Computed values

r²SCAN+rVV10 gives SnBr3 [R-3] a volumetric mass density of 4.72 g/cm^3 and a cohesive energy per atom of 2.71 eV/atom.
r²SCAN gives Na4Cu3MnO10(O2) [Cm] a volumetric mass density of 2.97 g/cm^3, a cohesive energy per atom of 3.76 eV/atom and a DOS(EF) of 0.40 per eV per atom.
r²SCAN+rVV10 gives Li4NBr [R-3m] a volumetric mass density of 2.50 g/cm^3, a formation energy with respect to competing phases of 2 meV atom⁻¹ and a cohesive energy per atom of 3.02 eV/atom.
r²SCAN+rVV10 gives Co3Si2O5(OH)4 [P31m] a volumetric mass density of 3.57 g/cm^3, a formation energy with respect to competing phases of 18 meV atom⁻¹ and a cohesive energy per atom of 5.08 eV/atom.
r²SCAN gives TiCoH [Pmma] a volumetric mass density of 6.22 g/cm^3, a formation energy with respect to competing phases of 18 meV atom⁻¹, a cohesive energy per atom of 4.31 eV/atom and a DOS(EF) of 0.22 per eV per atom.
r²SCAN predicts that TlFe(SO4)2 [R-3] has a volumetric mass density of 4.48 g/cm^3, a formation energy with respect to competing phases of -29 meV atom⁻¹ and a cohesive energy per atom of 4.45 eV/atom.
rev-vdW-DF2 gives the silver gold chloride AgAuCl4 [P21/c, monoclinic] a volumetric mass density of 5.21 g/cm^3 and a formation energy with respect to competing phases of 10 meV atom⁻¹.
r²SCAN+U gives Na3FeOCl4 [P21/m, monoclinic] a volumetric mass density of 2.33 g/cm^3 and a formation energy with respect to competing phases of 78 meV atom⁻¹.
PBE+U predicts that FeVO4 [I-4] has a volumetric mass density of 2.01 g/cm^3. In experiments on FeVO4 (P-1), the density is 3650 kg/m³.
r²SCAN+rVV10 predicts that Cs6PtSeI2 [P4/nmm, tetragonal] has a volumetric mass density of 4.74 g/cm^3, a formation energy with respect to competing phases of 55 meV atom⁻¹ and a cohesive energy per atom of 2.74 eV/atom.
GGA-PBE predicts that perovskite RbMnF3 has a volumetric mass density of 4.16 g/cm^3, a formation energy with respect to competing phases of -26 meV atom⁻¹ and a cohesive energy per atom of 4.19 eV/atom. When RbMnF3 (Pm-3m) is measured, the density is 4.32 g/cm³ (perovskite).
r²SCAN+rVV10 gives FeSi4P4 [P1, triclinic] a volumetric mass density of 3.41 g/cm^3, a formation energy with respect to competing phases of -38 meV atom⁻¹ and a cohesive energy per atom of 4.54 eV/atom.
r²SCAN gives the potassium neptunium oxide K2NpO4 [I4/mmm, tetragonal] a volumetric mass density of 5.17 g/cm^3, a formation energy with respect to competing phases of -76 meV atom⁻¹ and a cohesive energy per atom of 5.21 eV/atom.
r²SCAN gives alpha-Rh2As a volumetric mass density of 10.11 g/cm^3, a cohesive energy per atom of 5.11 eV/atom and a DOS(EF) of 0.341 per eV per atom.
r²SCAN gives Li5Cu9Al2Si4 [P-4m2] a volumetric mass density of 5.35 g/cm^3, a formation energy with respect to competing phases of 18 meV atom⁻¹, a cohesive energy per atom of 3.66 eV/atom and a DOS(EF) of 0.19 per eV per atom.
r²SCAN predicts that the zirconium telluride ZrTe [P-6m2, hexagonal] has a volumetric mass density of 7.49 g/cm^3, a formation energy with respect to competing phases of -38 meV atom⁻¹, a cohesive energy per atom of 5.02 eV/atom and a DOS(EF) of 0.12 per eV per atom.